Calculated properties

Task: estimate the r2SCAN on HSE06 geometries result for technetium incorporated on the gallium sublattice in α-gallium mononitride (charge +1, spin 1/2, about Cs symmetry, nucleus: Tc with 4 N at 1.92 to 2.01 Å, part of the defect and with the most spin) (remark: not checked against measurements).
Answer: quadrupole coupling constant C$_{Q}$ of ⁹⁹Tc -42.6 MHz